Calculated properties

a-SiO2 (4.1 OH/nm²), butanal adsorbed, lateral cell area: 1.45 nm²
functional: ωB97M-V//r2SCAN+rVV10
remark: not checked against measurements; one patch of a glass that a learned potential made; the slab has a lower form
molecular ΔE_ads (negative for binding): -1.19 eV